Calculated properties

Within r²SCAN, the (100) facet of tetragonal BaMnPF (space group P4/nmm, #129) (3.9 Å thin film) (remark: doubtful) is found to have an E_vac − E_F of 2.77 eV.
The (11-20) facet of rhombohedral BaPtGa₂ (space group R-3m, #166) (6.4 Å thin film) was studied in r²SCAN, where its E_vac − E_F equals 3.29 eV.
Within HSE06, the (010) facet of orthorhombic Ca₂LaIr (space group Pnma, #62) (14.4 Å thin film) is found to have an E_vac − E_F of 2.58 eV.
The (100) facet of tetragonal Ti₂Co₂Pd (space group P4/mbm, #127) (6.7 Å thin film) was studied in r²SCAN, where its E_vac − E_F equals 3.92 eV.
A nanosheet of monoclinic MnAlTe₄ (space group P2/m, #10) (2 layers thick) was studied in rev-vdW-DF2+SOC, where its E_vac − E_F equals 5.27 eV.
The (100) facet of tetragonal Hf₄AlP (space group I422, #97) (16.3 Å thin film) was studied in PBEsol, where its E_vac − E_F equals 3.28 eV.
The (110) facet of tetragonal CaMgLa₂ (space group P4/mmm, #123) (8.5 Å thin film) was studied in PBEsol, where its E_vac − E_F equals 2.93 eV.
The (0001) facet of trigonal Rh₂Pt (space group P-3m1, #164) (13.2 Å thin film) was studied in PBEsol, where its E_vac − E_F equals 5.35 eV.
The (010) facet of orthorhombic V₃C₂ (space group Cmcm, #63) (9.3 Å thin film) was studied in HSE06, where its E_vac − E_F equals 4.72 eV.
The (110) surface of LaNb2O6 (space group C2/m) (11.0 Å film) was studied in BEEF-vdW, where its E_vac − E_F equals 3.62 eV.
The (11-20) surface of V4AuC2S (space group P-6m2) (7.5 Å film) was studied in r²SCAN, where its E_vac − E_F equals 4.34 eV.
Within r²SCAN, the (10-10) facet of hexagonal Ca₃ZnAl₃Ge₂ (space group P-62m, #189) (12.1 Å thin film) is found to have an E_vac − E_F of 2.78 eV.
The (100) surface of RaMnSbF (space group P4/nmm) (4.5 Å film) was studied in HSE03 (remark: not the ground state; doubtful: this k-mesh is coarse for a metal), where its E_vac − E_F equals 3.17 eV.
Within HSE06, the (101) facet of tetragonal CaCu₄Zn₄ (space group I4/m, #87) (3.8 Å thin film) is found to have an E_vac − E_F of 3.89 eV.
The (110) facet of tetragonal V₄Fe₅Al (space group P4/mmm, #123) (8.0 Å thin film) was studied in r²SCAN (remark: doubtful), where its E_vac − E_F equals 4.62 eV.
The (100) facet of tetragonal CaNi₂SiAs (space group I4mm, #107) (4.0 Å thin film) was studied in r²SCAN-L, where its E_vac − E_F equals 3.96 eV.
A (001) slab of TiCo (approx. thickness 8 Å, Al instead of the outermost Co) was studied in PBEsol, where its E_vac − E_F equals 4.67 eV.
The (11-20) facet of rhombohedral Ti₄Ru (space group R-3m, #166) (4.4 Å thin film) was studied in vdW-DF-cx, where its E_vac − E_F equals 4.27 eV.
The (001) facet of orthorhombic ScPtAl (space group Pnma, #62) (3.8 Å thin film) was studied in optPBE-vdW, where its E_vac − E_F equals 3.38 eV.
A vanadium-on-tantalum substitution (13-fold site) in a sheet of Ta₂S (25% V-doped) was studied in LDA (remark: doubtful), where its E_vac − E_F equals 4.49 eV.
A sheet of LiC12 (space group P6/mmm) (2 layers) was studied in LDA (remark: doubtful), where its E_vac − E_F equals 3.64 eV.
In experiments on Al (fcc, Fm-3m), the work function is 4.41 eV ((001) face). The (001) facet of cubic Al (space group P4₁32, #213) (10.4 Å thin film) was studied in LDA, where its E_vac − E_F equals 4.20 eV.
Within PBEsol+SOC, the (100) facet of orthorhombic UWC₂ (space group Pnma, #62) (11.2 Å thin film) is found to have an E_vac − E_F of 3.86 eV.
A nanosheet of monoclinic PdNb₂Te₆ (space group C2/m, #12) (1L nanosheet) was studied in mTASK, where its E_vac − E_F equals 4.48 eV.
Within LDA, the (110) surface of MnCoO4 (space group Imma) (4.0 Å film) is found to have an E_vac − E_F of 6.04 eV.
The (010) facet of monoclinic CrRu₅ (space group Cm, #8) (5.3 Å thin film) was studied in PBEsol, where its E_vac − E_F equals 4.60 eV.
Within HSE06, a (110) slab of MnPd₄Cu₄ (film thickness ~11 Å, plane indexed on the ordered lattice, Au replacing the outermost Cu atoms) is found to have an E_vac − E_F of 4.98 eV.
Within PBEsol, a (11-20) slab of BaGeAs (with a thickness of about 9 Å) is found to have an E_vac − E_F of 3.20 eV.
Within GAM, the (110) surface of Nb2RuTe4 (space group C2/m) (10.6 Å film) is found to have an E_vac − E_F of 4.47 eV.
Within r²SCAN, the (101) surface of WRu3Al2 (space group P4/mmm) (11.4 Å film) is found to have an E_vac − E_F of 4.19 eV.
A (010) slab of Fe₅Ni (approximately 15 Å thick, {110} in cubic notation, with ruthenium replacing the outermost iron) was studied in PBEsol (remark: doubtful), where its E_vac − E_F equals 4.84 eV.
Within AM05, the (100) surface of YRh2As2 (space group P4/nmm) (4.2 Å film) is found to have an E_vac − E_F of 4.06 eV.